one HF molecule on free-standing monolayer h-BN with a triangular nine-atom hole (six B and three N) whose 9 rim atoms each carry one H, at the penetration transition state
functional: r2SCAN+rVV10
remark: a lower path may be missing
F-H bond length in the molecule: 0.936 Å
pore widening, taken as the average in-plane shift of the nearest atoms away from the guest: 0.02 Å
max. atomic displacement (sheet): 0.13 Å
energy cost of deforming the sheet: 0.04 eV
total spin magnetic moment: 0.00 Bohr magnetons